formula	space group	system	theory	remark	result
Cs2AgSbCl6 double perovskite	Fm-3m	(110) surface, ending in half a plane of Cl over Cs2AgSbCl2	r2SCAN+rVV10	-	surface energy 0.30 J/m²
Rb2Cu2TiS4	P42/mcm	Co on Cu's site	r2SCAN with HSE06 band edges	further charges may be stable	emission width at 300 K (electron capture at charge +1) 0.28 eV
CsSbF₆	R3̄, #148	self-trapped electron polaron	DFT-r2SCAN	-	trapping energy 1.34 eV; level below conduction band 3.29 eV; distortion energy 1.95 eV
hexagonal CsCdBr₃	-	indium incorporated on the cadmium sublattice (In_Cd)	r2SCAN+rVV10 with HSE06 band edges	further charges may be stable	emission width at 300 K (hole capture at charge -1) 0.58 eV
Mg₃HgSe₄(1 1 0) surface	P4̄3m, #215	MgHgSe₂-terminated, with Mg₂Se₂ beneath, from the bulk band edges	r2SCAN+rVV10	-	ionization energy 6.49 eV
Pr₆N₃S₄Br(1 0 3) surface	Pnma, #62	terminated by Br (out of SBr), with PrS, PrBr, S, S (out of SBr) and S beneath	DFT-r2SCAN	-	outer atoms move out from slab middle (Br) 0.78 Å
monoclinic HfO₂	-	magnesium-magnesium pair (Mg_Hf–Mg_Hf)	DFT-r2SCAN	the host may rearrange around Mg_Hf–Mg_Hf(-1)	binding energy (positive if they attract) (Mg_Hf(-1) + Mg_Hf(0) → Mg_Hf–Mg_Hf(-1)) 1.08 eV
bixbyite In₂O₃	Ia3̄, #206	carbon-germanium pair (C_O–Ge_In)	DFT-HSE06	-	net spin moment (charge +3) 0 μB